Calculated properties

Crystal & Case & Theory & Remark & Result \\
\hline
heavily doped GaP (F-43m) with 1.56% substitution of P by Si ([Si] = 3.9×10²⁰ cm⁻³) & periodic dopants in charge state q = 0, undoped lattice parameters from r2SCAN, w/o SOC & r²SCAN & not checked against measurements & number of free holes per dopant 1 \\
AlAs (F-43m) with Si on 3.12% of the As sites (6.8×10²⁰ cm⁻³) & periodic array of neutral dopants, at the undoped r2SCAN lattice, no spin-orbit coupling & HSE06 on r2SCAN geometries & not checked against measurements & number of free holes per dopant 1; computed band gap of the undoped host 2.086 eV \\
AlAs (F-43m) with Cd on 6.25% of the Al sites (1.4×10²¹ cm⁻³) & periodic array of neutral dopants, at the undoped r2SCAN lattice, no spin-orbit coupling & r²SCAN & not checked against measurements & number of free holes per dopant 1 \\
GaAlAs2 (P-4m2) at a substitutional Cd doping level of 1.4×10²¹/cm³ (12.5% of Ga positions) & long-range-ordered alloy, regularly spaced neutral dopants, constrained to the pristine r2SCAN cell, no SO coupling & TASK on r2SCAN geometries & not checked against measurements & number of free holes per dopant 1 \\